Simulation summary

compound; space group; functional; E_form [eV/atom]
trigonal thallium hafnium fluoride Tl2HfF6; P-3m1; DFT (r2SCAN); -3.17
tetragonal calcium palladium hydride CaPdH2; P4/mmm; DFT (r2SCAN); -0.61
tetragonal lutetium iridium silicide LuIr2Si2; P4/nmm; DFT (r2SCAN); -1.09
tetragonal CaMgP4Si2; I-4; r²SCAN+rVV10; -0.61
orthorhombic magnesium metaborate (MgB2O4); Pbcn; hybrid DFT (HSE06); -2.59
LiNiZn; Cmmm; DFT (r2SCAN); -0.14
tetragonal yttrium hafnium zirconium antimonide Y2HfZrSb2; P-4m2; DFT (r2SCAN); -0.90
rhombohedral La2YbTh2 intermetallic; R-3m; DFT (r2SCAN); 0.02